| Crystal | Method | Remark | Dissociation enthalpy (T = 298 K) [kJ/mol] |
|---|---|---|---|
| gas-phase reaction [Li(OMe)]2 → 2 Li(OMe) | CCSD(T)//PBE0-D3(BJ) | not checked against measurements | 239.8 |